| Compound | Case | Functional | Remark | Electronic energy of the sixth transition state relative to the separated reactants (Si-O breaks and H transfer) [kJ/mol] | Electronic energy of the seventh intermediate relative to the separated reactants (adduct) [kJ/mol] | Electronic energy of the seventh transition state relative to the separated reactants (Si-N breaks) [kJ/mol] | Electronic energy ΔE of the product complex referenced to the free reactants [kJ mol⁻¹] |
|---|---|---|---|---|---|---|---|
| attack by water, facilitated by aqueous H2PO4⁻, that cleaves the Si–N linkage of a Si(NH2)3-NH2 cluster representing silicon nitride | 3 further explicit waters, etchant at 1 mol/L, associative path | ωB97M-V/SMD//B3LYP-D4 | this method missed its lab check | -65.6 | -119.4 | -74.8 | -149.8 |